crystal; symmetry; system; functional; result
trigonal Hf3PtSe8; P-3m1; (0001) biaxial strain, ε = +1.6%; HSE06+D3(BJ); "calculated lowest direct bandgap 1.382 eV; energy relative to the unstrained structure 5.945 meV per atom; mean in-plane normal stress in the tension-positive convention 2.540 GPa"
tetragonal TlSb2O4Br; P4/mmm; -; evGW0@r2SCAN; "calculated lowest direct bandgap 2.748 eV; median of the optical transition energies 6.509 eV"
MgZnSe2; P-4m2; -; WC; calculated lowest direct bandgap 1.696 eV
NaScRuH6; F-43m; -; TM; calculated lowest direct bandgap 2.740 eV